Simulation summary

intermetallic MgZr2Rh(110) surface (P4mm), 6.8 Å thick film; r2SCAN; mean NN distance: 2.784 Å; slab thickness between the outermost nuclei: 4.595 Å; minimum interatomic distance: 2.610 Å
Li5CuO4, (100) film, about 10 Å thick (on the ordered crystal's own axes), with Na for the outermost Li; PBEsol; mean NN distance: 1.905 Å; thickness excluding van der Waals radii: 9.428 Å; distance from a substituted site to the nearest host atom in the film: 2.123 Å
CdCN2(10-10) surface (R-3m), 4.1 Å thick film; r2SCAN; mean NN distance: 1.472 Å; slab thickness between the outermost nuclei: 3.601 Å; minimum interatomic distance: 1.188 Å
SrAg2GeS4(001) surface (I222), 11.4 Å thick film; HSE06; mean NN distance: 2.416 Å; slab thickness between the outermost nuclei: 10.41 Å; minimum interatomic distance: 2.217 Å
BaSrPtSi (R3m), (11-20) surface, 6.4 Å film; r2SCAN; mean NN distance: 2.778 Å; slab thickness between the outermost nuclei: 4.969 Å; minimum interatomic distance: 2.339 Å
intermetallic YNi2Zn(001) surface (Pmma), 13.0 Å thick film; r2SCAN; mean NN distance: 2.488 Å; slab thickness between the outermost nuclei: 10.85 Å; minimum interatomic distance: 2.410 Å
CdZn3S3Te(010) surface (Cm), 9.9 Å thick film; HSE06; mean NN distance: 2.379 Å; slab thickness between the outermost nuclei: 9.268 Å; minimum interatomic distance: 2.272 Å
lanthanum yttrium arsenide (LaY5As6) (C2/m), (010) surface, 6.2 Å thick film; r2SCAN; mean NN distance: 2.892 Å; slab thickness between the outermost nuclei: 4.360 Å; minimum interatomic distance: 2.830 Å
scandium copper sulfide (Sc2CuS), (110)-oriented film, ≈10-Å-thick layer with the outermost Sc substituted by Y, indices in the ordered crystal's lattice basis; PBEsol; mean NN distance: 2.505 Å; thickness excluding van der Waals radii: 10.10 Å; distance from a substituted site to the nearest host atom in the film: 2.614 Å
intermetallic MgTi2Ir2, (101)-oriented film, ≈11-Å-thick layer with the outermost Ir substituted by Rh, indices in the ordered crystal's lattice basis; PBEsol; mean NN distance: 2.562 Å; thickness excluding van der Waals radii: 9.954 Å; distance from a substituted site to the nearest host atom in the film: 2.357 Å
Ni2CuIn (I-4m2), (100) surface, 3.7 Å film; r2SCAN; mean NN distance: 2.409 Å; slab thickness between the outermost nuclei: 3.388 Å; minimum interatomic distance: 2.284 Å
Ba3Ga2 (C2/c), (110) surface, 6.1 Å film; r2SCAN; mean NN distance: 3.081 Å; slab thickness between the outermost nuclei: 4.615 Å; minimum interatomic distance: 2.618 Å
intermetallic V3Ni2(110) surface (I4/mmm), 7.0 Å thick film; r2SCAN; mean NN distance: 2.454 Å; slab thickness between the outermost nuclei: 5.299 Å; minimum interatomic distance: 2.431 Å
magnesium cadmium mercury telluride (MgCdHg2Te4) (R3m), (11-20) surface, 9.2 Å thick film; HSE06; mean NN distance: 2.767 Å; slab thickness between the outermost nuclei: 7.516 Å; minimum interatomic distance: 2.741 Å
Y2ScCu3 (P4/mmm), (101) surface, 9.6 Å film; r2SCAN; mean NN distance: 2.766 Å; slab thickness between the outermost nuclei: 8.288 Å; minimum interatomic distance: 2.669 Å
intermetallic RhCo, (110)-oriented film, thickness ≈ 9 Å, indexed as {100} in the underlying cubic cell, Ni substituted for the outermost Co; PBEsol; mean NN distance: 2.505 Å; thickness excluding van der Waals radii: 7.367 Å; distance from a substituted site to the nearest host atom in the film: 2.473 Å
zirconium platinum silicide (Zr4PtSi) (P4/mcc), (101) surface, 4.2 Å thick film; r2SCAN; mean NN distance: 2.706 Å; slab thickness between the outermost nuclei: 2.698 Å; minimum interatomic distance: 2.593 Å
intermetallic Ru3Co(0001) surface (P6_3/mmc), 6.2 Å thick film; PBEsol; mean NN distance: 2.515 Å; slab thickness between the outermost nuclei: 4.083 Å; minimum interatomic distance: 2.465 Å
barium gallium oxide (Ba4GaO) (Pmn2_1), (100) surface, 10.6 Å thick film; r2SCAN; mean NN distance: 2.708 Å; slab thickness between the outermost nuclei: 9.119 Å; minimum interatomic distance: 2.393 Å
intermetallic Zr3Al2(100) surface (P4_2/mnm), 7.6 Å thick film; r2SCAN; mean NN distance: 2.789 Å; slab thickness between the outermost nuclei: 6.502 Å; minimum interatomic distance: 2.658 Å
intermetallic GdHg(110) surface (Pm-3m), 10.4 Å thick film; PBEsol; mean NN distance: 3.151 Å; slab thickness between the outermost nuclei: 7.848 Å; minimum interatomic distance: 3.141 Å
yttrium copper oxide (Y2Cu2O5) (C2/m), (100) surface, 22.9 Å thick film; r2SCAN; mean NN distance: 1.974 Å; slab thickness between the outermost nuclei: 21.39 Å; minimum interatomic distance: 1.864 Å
indium zirconium iodide (In2ZrI6) (R-3), two-dimensional (2D) nanosheet, 3 layers thick; r²SCAN+rVV10; mean NN distance: 2.980 Å; thickness excluding van der Waals radii: 16.16 Å; average interlayer spacing: 6.420 Å
Pb2CdSe3 (P-3m1), (10-10) surface, 7.3 Å film; HSE06; mean NN distance: 2.759 Å; slab thickness between the outermost nuclei: 5.867 Å; minimum interatomic distance: 2.623 Å
InSb2Se (R3m), sheet, 1 layer; r²SCAN+D3(BJ); mean NN distance: 2.768 Å; thickness excluding van der Waals radii: 5.260 Å; unit cell dimension a: 4.052 Å
TaSnSe2 (P63/mmc), (11-20) surface, 6.8 Å film; r2SCAN; mean NN distance: 2.632 Å; slab thickness between the outermost nuclei: 5.431 Å; minimum interatomic distance: 2.456 Å
VSnS2Se2 (P2/m), sheet, 2 layers; rev-vdW-DF2; mean NN distance: 2.458 Å; thickness excluding van der Waals radii: 9.069 Å; average interlayer spacing: 5.806 Å
intermetallic Ti3WCo2(101) surface (P4/mmm), 11.5 Å thick film; r2SCAN; mean NN distance: 2.512 Å; slab thickness between the outermost nuclei: 10.29 Å; minimum interatomic distance: 2.355 Å
Sc2Cu2Sn (Cmmm), (110) surface, 11.9 Å film; r2SCAN; mean NN distance: 2.576 Å; slab thickness between the outermost nuclei: 10.22 Å; minimum interatomic distance: 2.409 Å
strontium zinc oxide (Sr2Zn3O5) (Immm), (010) surface, 6.3 Å thick film; HSE06; mean NN distance: 2.066 Å; slab thickness between the outermost nuclei: 4.485 Å; minimum interatomic distance: 1.870 Å
WC-type HfS (P-6m2), (11-20) surface, 8.4 Å film; r2SCAN; mean NN distance: 2.557 Å; slab thickness between the outermost nuclei: 7.068 Å; minimum interatomic distance: 2.521 Å
In2Al (C2/c), (001) surface, 6.7 Å film; r2SCAN; mean NN distance: 2.868 Å; slab thickness between the outermost nuclei: 5.309 Å; minimum interatomic distance: 2.777 Å